[HSE06 (partly with r2SCAN force constants) + T-matrix and Boltzmann transport] 3C-carborundum, Cl_{C}, q = +2, 1 unpaired spin, defect density 1e20 cm⁻³, without phonon-carrier scattering (remark: the same calculation in r2SCAN missed its lab check on dopants that give free carriers; the defect's scattering is probably a little low; leaves out scattering by the defect's spin or reorientation; may not be converged in the phonon mesh; from a small supercell, whose images affect the defect strongly): LTC at 300 K with a 20 nm boundary MFP = 29.3 W/mK, LTC at 300 K with a 100 nm boundary MFP = 62.3 W/mK, LTC at 300 K with a 1000 nm boundary MFP = 112 W/mK